Simulation summary

With rev-vdW-DF2, we obtain for a 3-atom Re cluster on bare monoclinic HfO2(-111) (lowest form found, unreacted with the surface) (remark: the same calculation in r2SCAN+rVV10 missed its lab check; rests on an intact structure that is metastable against reacting with the surface; the flat form isn't level) an energy gain per atom on clustering of isolated adatoms (positive if clustering is favorable) of 2.41 eV, an energy cost of splitting off one atom as an isolated adatom of 4.01 eV, an E_f/atom, referenced to the bulk metal of 3.48 eV and a cohesive energy per atom of the adsorbed cluster, including its bonding to the surface, vs. free atoms (positive = bound) of 4.60 eV.
Calculations on VN [Fm-3m] (tensile loading in the [110] direction, uniaxial stress state) with r2SCAN (remark: in r2SCAN the structure is unstable, or nearly so, even before it's strained) yield a lateral strain in the [001] direction at 1% elongation of -0.2 %, a lateral strain in the [001] direction at 2.5% elongation of -0.4 %, a lateral strain in the [001] direction at 5% elongation of -0.9 %, a lateral strain in the [001] direction at 7.5% elongation of -1.5 %, a lateral strain in the [001] direction at 10% elongation of -2.0 % and a lateral strain in the [001] direction at 12.5% elongation of -2.5 %.